| compound | space group | theory | result |
|---|---|---|---|
| HgNa2Te2 | I4/mmm, no. 139 | r2SCAN | E_onset (α = 10 μm⁻¹) 2.975 eV; reflectivity at 589 nm 19.86 %; refractive index at 589 nm 2.600; extinction coefficient κ (λ = 589 nm) 0.134; refractive index at 193 nm 1.401; extinction coefficient κ (λ = 193 nm) 1.731 |
| GePb4C | Cm | r2SCAN | mean atomic volume 30.1 Å3/atom |